Rh7Bi (Fm-3m) was studied in DFT-r2SCAN, where its mean Bader basin volume (Rh) equals 14.7 Å³ and its mean Bader basin volume (Bi) equals 15.6 Å³.
Within DFT-r2SCAN, Ba2IrTaO6 (Fm-3m) is found to have a distance to the next valence band of 0.00 eV.
cubic Ta6MnIn (#200) was studied in DFT-r2SCAN, where its colour CIELAB (L*) equals 83, its colour CIELAB (a*) equals 1, its colour CIELAB (b*) equals 6 and its colour CIELAB (C*) equals 6.
Within DFT-r2SCAN, tetragonal Zr5Fe4Cu (#123) is found to have a resistivity times mean free path along worst axis of 45.8 ×10⁻¹⁶ Ω m².
orthorhombic Ba2CrSe4 (#62) was studied in r²SCAN+rVV10, where its nearest neighbours (Cr–Se) equals 2.27 Å and its nearest neighbours (Ba–Se) equals 3.22 Å.
monoclinic Y4As2TeSe (#10) was studied in r²SCAN+rVV10, where its elastic constant (C11) equals 144 GPa, its elastic constant (C12) equals 39.2 GPa, its elastic constant (C13) equals 54.6 GPa, its elastic constant (C22) equals 144 GPa, its elastic constant (C23) equals 54.3 GPa and its elastic constant (C33) equals 121 GPa.
Within r²SCAN+rVV10, tetragonal AgSnSeS (#99) is found to have a wavelength (dip in reflectance) of 600 nm and a reflectance (dip in reflectance) of 17 %.
Within r²SCAN+U shifted to the HSE06 gap, monoclinic SrBe2MnF8 (#12) is found to have a refractive index at long wavelengths of 1.40, an electronic permittivity of 1.96, a refractive index at 589 nm of 1.41, a birefringence at long wavelengths of 0.017, a birefringence at 589 nm of 0.017 and a Abbe number of 110.
Ca2PdGe (Amm2) was studied in DFT-r2SCAN, where its field gradient Vzz (Pd) equals -15.4 ×10²¹ V/m², its field gradient's asymmetry (Pd) equals 0.02, its quadrupole coupling size (Pd) equals 245 MHz, its highest NQR line (Pd) equals 73.6 MHz, its field gradient Vzz (Ge) equals 2.76 ×10²¹ V/m² and its field gradient's asymmetry (Ge) equals 0.14.
Within DFT-r2SCAN, cubic ScTaFeRu (#216) is found to have a states at the Fermi level per eV per atom of its element (Sc 3d) of 0.10, a states at the Fermi level per eV per atom of its element (Ta 5d) of 0.26, a states at the Fermi level per eV per atom of its element (Fe 3d) of 0.35 and a states at the Fermi level per eV per atom of its element (Ru 4d) of 0.15.
Within DFT-HSE06, tetragonal EuThV2O8 (#119) is found to have a calculated least direct gap of 0.55 eV.
Within DFT-r2SCAN, cubic Ba2PdScO6 (#225) is found to have a highest NQR line (O) of 2.11 MHz.
Within r²SCAN+rVV10, rhombohedral Y4TeS2 (#166) is found to have a wavelength (dip in reflectance) of 430 nm and a reflectance (dip in reflectance) of 25 %.
Within DFT-r2SCAN, WPd6Pt2 (C2/m) is found to have a unscreened plasma energy of free electrons of 3.89 eV, a least unscreened plasma energy over polarisations of 3.39 eV, a plasmonic quality −ε1/ε2 at 633 nm of 0.33, a sunlight absorbed by an opaque piece of 30 %, a daylight through a 10 nm film of 11 % and a width of hyperbolic range of 0.00 eV.
monoclinic Fe2F5·2H2O (#15) was studied in r²SCAN+U, where its distance to the next valence band of its spin equals 1.64 eV.
monoclinic K2Cd2Te2Se (#12) was studied in r²SCAN+SOC, where its valence spin splitting equals 0.00 meV, its valence spin splitting coefficient α equals 0.00 eV Å, its conduction spin splitting equals 0.00 meV and its conduction spin splitting coefficient α equals 0.00 eV Å.